When orthorhombic TaMo7 (Immm) is calculated with r²SCAN, the DOS at the Fermi level (SOC included) is 0.47 per eV per atom.
When orthorhombic Ca3NiGa2 (Pnma) is calculated with r²SCAN, the mean atoms-in-molecules (AIM) basin volume for Ca is 16.4 Å^3, the mean atoms-in-molecules (AIM) basin volume for Ni is 24.7 Å^3 and the mean atoms-in-molecules (AIM) basin volume for Ga is 38.5 Å^3.
We ran r²SCAN on rhombohedral Sc2MnAl3 (R-3m) and found that its resistivity × MFP, worst axis is 25.9 ×10⁻¹⁶ Ω m².
We ran r²SCAN on AuZn (I41/amd) (remark: metallic, and in good metals electrons carry most of the heat) and found that its Pugh's ductility index (B/G) is 4.16, its P-wave velocity VP is 3.60 km s⁻¹, its shear wave velocity is 1.54 km s⁻¹, its Debye sound velocity vD is 1.74 km s⁻¹, its θ_Debye is 207 K and its minimum lattice thermal conductivity is 0.59 W/(m·K).
When CaFe2Si3 (Cmcm) is calculated with r²SCAN, the D(EF) is 0.24 per eV per atom.
We ran r²SCAN on Ca2NAt (P63/mmc) and found that its non-SOC r2SCAN band gap is 2.33 eV.
When tetragonal La2ScPt3Al4 (P-4m2) is calculated with r²SCAN, the La 5d electron count per atom (filled states) is 2.2, the occupied La 5d band centre relative to EF is -2.26 eV, the La 4f electron count per atom (filled states) is 0.2, the occupied La 4f band centre relative to EF is -1.82 eV, the Sc 3d electron count per atom (filled states) is 1.8 and the occupied Sc 3d band centre relative to EF is -1.66 eV.
When W8Mn (I4/mmm) is calculated with r²SCAN, the slope of ln(magnetic moment) vs. ln(volume) is 2.41 and the inverse volume compressibility is 284 GPa.
When Ca5Bi2As2 (Cmce) is calculated with r2SCAN+rVV10, the mean atoms-in-molecules (AIM) basin volume for Ca is 15.0 Å^3, the mean atoms-in-molecules (AIM) basin volume for Bi is 52.8 Å^3 and the mean atoms-in-molecules (AIM) basin volume for As is 39.1 Å^3.
We ran r²SCAN on tetragonal V8Pt (I4/mmm) and found that its wavelength of the reflectance dip is 520 nm and its reflectivity at the dip wavelength is 54 %.
We ran r²SCAN on Sr4Cu3Ag (Pmm2) and found that its imaginary part of the interband dielectric function at 0.5 eV is 23, its imaginary part of the interband dielectric function at 0.75 eV is 42, its imaginary part of the interband dielectric function at 1 eV is 26, its imaginary part of the interband dielectric function at 1.25 eV is 17, its imaginary part of the interband dielectric function at 1.5 eV is 14 and its imaginary part of the interband dielectric function at 2 eV is 10.
When triclinic C12H12CuN2O2S (P-1) is calculated with HSE06, the calculated energy gap is 3.20 eV.
When orthorhombic YZr3 (Pmmn) is calculated with r²SCAN, the avg. Bader charge (Y) is 1.13 e and the avg. Bader charge (Zr) is -0.38 e.
We ran r²SCAN on hexagonal Pd6Sn2Te (P-62m) and found that its bandwidth of hyperbolic dispersion is 0.00 eV and its mean imaginary part of the interband dielectric function from 800 to 2500 nm is 38.
We ran r2SCAN+U+rVV10 on monoclinic KTlMn2Br6 (C2/c) and found that its distance to the convex hull is 91 meV atom⁻¹, its density is 4.20 g/cc and its formation enthalpy with spin-orbit coupling is -1.254 eV per atom.
When hexagonal Al2(HPO3)3 (P63/m) is calculated with r²SCAN, the minimum hydrogen–phosphorus bond distance d_min is 1.39 angstrom, the minimum phosphorus–oxygen bond distance d_min is 1.51 angstrom and the minimum aluminum–oxygen bond distance d_min is 1.82 angstrom.
We ran r2SCAN+rVV10 on tetragonal CsIn4Br5 (I4/mmm) and found that its formation energy from the elements is -0.92 eV per atom.
We ran r²SCAN on monoclinic Mg8Pd2Zn (Cm) and found that its real part ε1 of the complex permittivity for 633 nm light is -19 and its ε2 at 633 nm is 19.
We ran r²SCAN on tetragonal ScAl3 (I4/mmm) and found that its Sc 3d electron count per atom (filled states) is 2.2, its occupied Sc 3d band centre relative to EF is -1.77 eV, its Al 3p electron count per atom (filled states) is 2.2 and its occupied Al 3p band centre relative to EF is -3.30 eV.
When monoclinic CoP4O11 (P21/c) is calculated with r2SCAN+U, the effective density of states for holes at T = 300 K is 6.7e+20 per cm³, the separation of the two highest valence bands in the VBM spin channel is 0.00 eV and the E_VBM − E_VBM(opposite spin) is 0.98 eV.
When Si clathrate V is calculated with r2SCAN+SOC, the Eg (r2SCAN+SOC) is 1.49 eV. In experiments on Si (phase not stated), the band gap is 1.12 eV (near room temperature).
We ran r²SCAN on tetragonal La12In3Bi (P4/mmm) and found that its plasma frequency ωp is 2.90 eV, its rms Fermi velocity ⟨v_F²⟩^(1/2) is 2.97 ×10⁵ m/s, its bulk resistivity × electron mean free path is 19.1 ×10⁻¹⁶ Ω m², its minimum plasma energy ħω_p is 2.66 eV, its maximum Drude plasma frequency is 3.01 eV and its ρ × λ (best axis) is 17.6 ×10⁻¹⁶ Ω m².
We ran r²SCAN on tetragonal SrRuIrGa2 (I-4m2) and found that its Ru 4d electron count per atom (filled states) is 7.6, its occupied Ru 4d band centre relative to EF is -1.46 eV, its Ir 5d electron count per atom (filled states) is 8.2, its occupied Ir 5d band centre relative to EF is -2.14 eV, its Ga 4s electron count per atom (filled states) is 1.2 and its occupied Ga 4s band centre relative to EF is -6.51 eV.
We ran r2SCAN+U+rVV10 on orthorhombic RbTl2VCl5 (Immm) and found that its cell volume per atom is 29.0 Å^3/atom.